First-principles data

With GGA-PBEsol, we obtain for a Ge dopant on a Ga site in TiNbMoGa (P4mm) (1 out of 8) a mean density of states in a window of roughly ±0.4 eV centred on E$_{F}$ of 0.533 states/eV per atom.
Calculations on InGa5Al2N4P4 (P1) with r²SCAN yield a formation energy of -0.4 eV per atom.